[DFT (r2SCAN)] Rb2PuSi3O9 (P63/m): enthalpy of formation = -2.99 eV atom⁻¹
[DFT (r2SCAN)] In₃Ag₂Ba₈ (Cmmm): enthalpy of formation = -0.31 eV atom⁻¹
[DFT (r2SCAN)] Dy₃S₄ (I4̄3d): enthalpy of formation = -2.30 eV atom⁻¹
[DFT (r2SCAN)] AlCuAg₂S₄ (I4̄): enthalpy of formation = -0.47 eV atom⁻¹